{"compound": "La4NiTi2N7", "space_group": "Immm", "system": "double counting: fixed, bands: r2scan, kelvin: 600", "method": "r2SCAN+DMFT at 600 K with a fixed double counting", "magnetic ions' share of the states at the poorer edge of the gap by DMFT, taken as 0 if there is no gap or a wide band sets it [%]": 0.00}
{"compound": "Ba₄Bi₂Te", "space_group": "I4̄2d", "system": "(100) surface", "method": "DFT-r2SCAN", "surface energy [J/m2]": 0.47}
{"compound": "AlSb", "space_group": "F4̄3m", "system": "(211) surface", "method": "r2SCAN+rVV10", "remark": "may be polar", "surface energy [J/m2]": 1.02}
{"compound": "MgZr2CN2", "space_group": "P-3m1", "method": "DFT-r2SCAN", "bulk modulus [GPa]": 199}
{"compound": "Zn3FeO4", "space_group": "P4/mmm", "method": "r2SCAN+U", "remark": "the magnetic order is undecided", "net moment [μB/atom]": 0.00}
{"compound": "Mn2Au3Sb3", "space_group": "C2/m", "method": "r2SCAN+rVV10", "volume [Å³/atom]": 21.0}
{"compound": "Zr₂₁S₈", "space_group": "I4/m", "method": "DFT-r2SCAN", "energy of formation [eV/atom]": -0.98}
{"compound": "Cs₄WS₅", "space_group": "P2₁/m", "method": "DFT-HSE06", "calculated band gap [eV]": 1.12}